DFT results

formula; space group; system; functional; result
powellite (CaMoO₄); -; calcium 2p3/2 core state; DFT-HSE06; binding energy with respect to the top of the valence band 342.81 eV
pre-perovskite PbTiO₃; I4/m; titanium 2p core state, reference: titanium, in space group 194; DFT-r2SCAN; "binding energy with respect to the top of the valence band 455.24 eV; chemical shift of the core level 1.44 eV; initial-state term of the binding energy shift ΔEB -0.41 eV; BE shift due to core-hole screening 1.86 eV"
BaCoOS; Cmcm; oxygen 1s core state, reference: IrO2, in space group 136; DFT-r2SCAN; "binding energy with respect to the top of the valence band 529.14 eV; chemical shift of the core level -0.86 eV; initial-state term of the binding energy shift ΔEB -1.59 eV; BE shift due to core-hole screening 0.73 eV"
Ba3Lu4O9; R32; Lu 4d5/2 core level; DFT-HSE06; binding energy with respect to the top of the valence band 187.42 eV